DFT results

compound	symmetry	case	functional	remark	net magnetic moment [μB per atom]	measured
MoVS2Se2	P3m1	P = 4 GPa	HSE06+D3(BJ)	-	0.17	-
CaMoAsO6	P312	-	PBEsol+U	-	0.11	-
NaLaVO4	P4/nmm	-2.25% uniaxial deformation along [001]	TM	not the ground state	0.14	-
Co2AgAl	P3m1	-1% uniaxial strain along [1-100]	AM05	-	0.80	-
MnCo2Al	Fm-3m	+0.8% equibiaxial strain in (001)	PBEsol	-	1.00	unstrained MnCo2Al (Fm-3m): saturation moment per atom 1.01 μB (bulk)
MnO	R3m	lattice fixed to that of CoO	PBEsol	-	0.00	-
CrCoSe2	P-31m	-	BLYP	-	1.17	-
ScFe4Au	F-43m	-	PBEsol	-	1.40	-